compound	space group	system	observed	theory	result
(010)-oriented monoclinic BiCu2Ba2S5 surface	No. 12	8.1 Å film	-	r2SCAN	work function 4.57 eV
(100)-oriented orthorhombic KGeNO surface	No. 29	5.7 Å film	-	r2SCAN+rVV10	surface energy 1.02 J m-2
(0001)-oriented rhombohedral Co3Fe4 surface	No. 166	11.3 Å film	-	r2SCAN	average nearest-neighbor distance ⟨dNN⟩ 2.388 Å; slab thickness d between the centres of the outermost atoms 10.45 Å; smallest interatomic separation 2.338 Å
orthorhombic Hg4CdTe5	No. 44	-	Hg0.8Cd0.2Te (alloy, F-43m): band gap 0.16 eV (298 K, optical absorption)	HISS	computed direct gap Eg,dir 0.464 eV